DFT results

compound, case, functional, remark, piezoelectric modulus d33 [pm/V], piezoelectric modulus d31 [pm/V], piezoelectric modulus d15 [pm/V], "clamped-film piezoelectric coefficient d33,f along c [pm/V]"
wurtzite Ga0.75Sc0.25N with Lu on 4.17% of the cation sites, "stress-free, one quasi-random Ga34Sc12Lu2N48 cell, single domain", DFT (r2SCAN), the same calculation in r2SCAN+rVV10 missed its lab check, 10.0, -4.0, -3.2, 6.27